Computed values

HSE06 run on 3C-gallium(III) phosphide, Te(P)-V(Ga) pair, charge -1, spin 1/2, about Cs symmetry, nucleus: P with 4 Ga at 2.36 to 2.38 Å, 3.79 Å from the atom with the most spin, mean of 2 alike (remark: the isotropic part lacks core polarization) finished: isotropic hfcc a(³¹P) = 42.3 MHz, ³¹P dipolar HFC A_dip (A∥ = A_iso + 2A_dip) = 18.0 MHz